DFT results

* Na6BaBr8 in Fm-3m: r2SCAN+rVV10 volume 29 Å³/atom
* CaAu2Ga2 in P4/nmm: r²SCAN volume 20 Å³/atom